intermetallic Pd$_{3}$Ag [I4/mmm, tetragonal] by r2SCAN meta-GGA => product of resistivity and electron mean free path along the c direction 10.53 10⁻¹⁶ Ω m²
intermetallic BaMgGa [P4/nmm, tetragonal] by r2SCAN meta-GGA => product of resistivity and electron mean free path along the c direction 231.1 10⁻¹⁶ Ω m²
Au$_{2}$InSi$_{3}$ (gold indium silicide) [P-4m2, tetragonal] by GGA-PBEsol => product of resistivity and electron mean free path along the c direction 12.93 10⁻¹⁶ Ω m²
KRh$_{2}$P$_{2}$ (potassium rhodium phosphide) [I4/mmm, tetragonal] by GGA-PBEsol => product of resistivity and electron mean free path along the c direction 173.7 10⁻¹⁶ Ω m²
intermetallic ScHfAl [P4/nmm, tetragonal], on the lattice of ScHfSn by GGA-PBEsol => product of resistivity and electron mean free path along the c direction 25.60 10⁻¹⁶ Ω m²
Sr5Mg [P4/mmm], on the lattice of Ca5Mg by r2SCAN meta-GGA => product of resistivity and electron mean free path along the c direction 62.40 10⁻¹⁶ Ω m²
intermetallic MgScCuPt [P4mm, tetragonal] by r2SCAN meta-GGA => product of resistivity and electron mean free path along the c direction 8.626 10⁻¹⁶ Ω m²
intermetallic Y$_{2}$RuNi [P4/mmm, tetragonal] by r2SCAN+rVV10 => product of resistivity and electron mean free path along the c direction 12.38 10⁻¹⁶ Ω m²